We ran LAK on r2SCAN geometries on a Ga atom (neighbours O at 1.85, 1.96, 2.03 and 2.04 Å; H at 1.75 Å; nearest metal Ga at 2.94 Å; 1.75 Å from the defect) at an O vacancy holding two H (charge +2; as one H on metal and a hydroxyl; the missing O was bonded to 1 In and 2 Ga; nearest metals Ga at 1.9 Å, In at 2.2 Å, Ga at 2.5 Å, Ga at 2.8 Å and Ga at 3.6 Å) in a-InGaO (In:Ga = 1:2) (remark: such values missed their lab check; a learned potential made the glass) and found that its ⁷¹Ga quadrupolar coupling constant C_Q is 21.7 MHz and its η$_Q$ is 0.71. We ran r2SCAN on a Ga atom (bonded to 4 O; to 5 O without the defect; 1.45 Å from the defect) at an O vacancy (charge 0; the missing O was bonded to 3 Ga; nearest metals Ga at 1.4 Å, Ga at 2.2 Å, Ga at 2.8 Å, Zn at 3.3 Å and Ga at 3.3 Å) in a-GaZnO (Ga:Zn = 2:1) (remark: such values missed their lab check; a learned potential made the glass) and found that its ⁷¹Ga quadrupolar coupling constant C_Q is 11.6 MHz and its η$_Q$ is 0.89. When a Ga atom (bonded to 5 O; 2.90 Å from the defect) at interstitial H (charge -1; as a hydroxyl; nearest metals Ga at 2.4 Å, Ga at 2.5 Å, Ga at 2.6 Å, Ga at 2.6 Å and Ga at 2.9 Å) in amorphous Ga-Zn oxide (Ga:Zn = 5:1) is calculated with HSE06 on r2SCAN geometries (remark: such values missed their lab check; a learned potential made the glass; metals trap two of the electrons; includes a lasting rearrangement of the glass), the ⁷¹Ga quadrupolar coupling constant C_Q is 13.6 MHz. We ran LAK on r2SCAN geometries on a Ga atom (with a share of the trapped electrons; neighbours O at 1.94, 2.00, 2.01 and 2.20 Å; nearest metal Ga at 2.54 Å; 3.38 Å from the defect) at interstitial H (charge -1; as a hydroxyl; nearest metals Ga at 2.4 Å, Ga at 2.5 Å, Ga at 2.5 Å, Ga at 2.7 Å and Ga at 2.8 Å) in a-InGaO (In:Ga = 1:5) (remark: such values missed their lab check; a learned potential made the glass; metals trap two of the electrons, and in HSE06 such forms are almost never as stable as charge +1) and found that its ⁷¹Ga quadrupolar coupling constant C_Q is -15.3 MHz and its η$_Q$ is 0.12. When a Ga atom (bonded to 4 O; 3.51 Å from the defect) at an O vacancy holding two H (charge 0; as two H on metals; the missing O was bonded to 2 In and 1 Ga; nearest metals Ga at 1.8 Å, In at 2.1 Å, In at 2.5 Å, Ga at 3.0 Å and Zn at 3.0 Å) in amorphous InGaZnO_x (In/Ga/Zn molar ratio 2/3/1) is calculated with r2SCAN (remark: such values missed their lab check; a learned potential made the glass; the sign means little, as η is near 1), the ⁷¹Ga quadrupolar coupling constant C_Q is 12.7 MHz and the η$_Q$ is 0.93. We ran LAK on r2SCAN geometries on a Ga atom (bonded to 4 O at 1.83 to 1.87 Å) (the highest in coupling of 3 such) in amorphous InGaZnO_x (In/Ga/Zn molar ratio 1/4/1) (defect-free, melt-quenched sample 6) (remark: such values missed their lab check; a learned potential made the glass; the sign means little, as η is near 1) and found that its ⁷¹Ga quadrupolar coupling constant C_Q is 8.9 MHz. We ran LAK on r2SCAN geometries on a Ga atom (with a share of the trapped electrons; neighbours O at 1.88, 1.97, 1.97 and 2.19 Å; nearest metal Ga at 2.41 Å; 3.28 Å from the defect) at interstitial H (charge -1; as a hydroxyl; nearest metals Ga at 2.4 Å, Ga at 2.5 Å, Ga at 2.7 Å, Ga at 3.3 Å and Ga at 3.3 Å) in Ga$_2$O$_3$ (amorphous) (remark: such values missed their lab check; a learned potential made the glass; metals trap two of the electrons; includes a lasting rearrangement of the glass) and found that its ⁷¹Ga quadrupolar coupling constant C_Q is -28.9 MHz and its η$_Q$ is 0.36.